Simulation summary

GGA-PBEsol predicts that an ultrathin sheet of ordered W0.5Mo0.5S1.75Se0.25 (+1% biaxial strain in its plane) (remark: doubtful) has an ionization energy of 5.63 eV.